DFT results

hexagonal molybdenum ditelluride, H_{i} center by DD-RSH-CAM (remark: this method missed its lab check on levels) => emission linewidth at 300 K for hole capture by the 0 charge state 0.33 eV
monoclinic zirconia, F_{O}-F_{i} pair, charge -1, spin 1/2, on the O site with 3 Zr at a mean 2.09 Å, about C1 symmetry, nucleus: Zr with 6 O at 2.03 to 2.30 Å and 1 F at 2.34 Å, 3.42 Å from the atom with the most spin by DFT-HSE06 (remark: hardly checked against measurements for such a metal; the orbital term is left out, and may be large; the isotropic part lacks core polarization) => axial hyperfine parameter b of ⁹¹Zr (defined by A∥ = a + 2b) -0.89 MHz